{"formula": "Hf3GeCN", "sg": "P-3m1", "xc": "r2SCAN", "C 2p electron count per atom (filled states)": 3.3, "centre of gravity of the occupied C 2p states with respect to the Fermi energy [eV]": -3.62, "N 2p electron count per atom (filled states)": 4.1, "centre of gravity of the occupied N 2p states with respect to the Fermi energy [eV]": -5.77}
{"formula": "Sc2GaP (scandium gallium phosphide)", "sg": "Cmcm", "xc": "r2SCAN", "Sc 3d electron count per atom (filled states)": 1.8, "centre of gravity of the occupied Sc 3d states with respect to the Fermi energy [eV]": -2.16, "Ga 4s electron count per atom (filled states)": 1.1, "centre of gravity of the occupied Ga 4s states with respect to the Fermi energy [eV]": -6.47, "Ga 4p electron count per atom (filled states)": 2.6, "centre of gravity of the occupied Ga 4p states with respect to the Fermi energy [eV]": -2.27}
{"formula": "Ni6O7", "sg": "P-1", "xc": "r2SCAN+U", "Ni 3d electron count per atom (filled states)": 8.2, "VBM-referenced center of mass of the occupied Ni 3d partial DOS [eV]": -3.20, "O 2p electron count per atom (filled states)": 5.1, "VBM-referenced center of mass of the occupied O 2p partial DOS [eV]": -3.61}
{"formula": "TiHfSbAs", "sg": "P-6m2", "xc": "r2SCAN", "Sb 5p electron count per atom (filled states)": 3.7, "centre of gravity of the occupied Sb 5p states with respect to the Fermi energy [eV]": -3.17, "As 4s electron count per atom (filled states)": 1.5, "centre of gravity of the occupied As 4s states with respect to the Fermi energy [eV]": -12.16, "As 4p electron count per atom (filled states)": 3.8, "centre of gravity of the occupied As 4p states with respect to the Fermi energy [eV]": -4.18}
{"formula": "PdAuZnAl intermetallic", "sg": "P4mm", "xc": "r2SCAN", "Al 3p electron count per atom (filled states)": 2.5, "centre of gravity of the occupied Al 3p states with respect to the Fermi energy [eV]": -4.58}
{"formula": "Sc5Ni2Te2 (scandium nickel telluride)", "sg": "Pnma", "xc": "r2SCAN", "Sc 3d electron count per atom (filled states)": 1.9, "centre of gravity of the occupied Sc 3d states with respect to the Fermi energy [eV]": -1.83, "Ni 3d electron count per atom (filled states)": 8.8, "centre of gravity of the occupied Ni 3d states with respect to the Fermi energy [eV]": -2.19, "Te 5s electron count per atom (filled states)": 1.7, "centre of gravity of the occupied Te 5s states with respect to the Fermi energy [eV]": -12.54}
{"formula": "Ti4FeSb2 (titanium iron antimonide)", "sg": "I4/mcm", "xc": "r2SCAN", "Sb 5p electron count per atom (filled states)": 3.8, "centre of gravity of the occupied Sb 5p states with respect to the Fermi energy [eV]": -3.13}
{"formula": "Nb5Rh6Cu intermetallic", "sg": "Immm", "xc": "r2SCAN", "Nb 4d electron count per atom (filled states)": 4.1, "centre of gravity of the occupied Nb 4d states with respect to the Fermi energy [eV]": -2.73, "Rh 4d electron count per atom (filled states)": 8.2, "centre of gravity of the occupied Rh 4d states with respect to the Fermi energy [eV]": -3.08, "Cu 3d electron count per atom (filled states)": 9.7, "centre of gravity of the occupied Cu 3d states with respect to the Fermi energy [eV]": -2.77}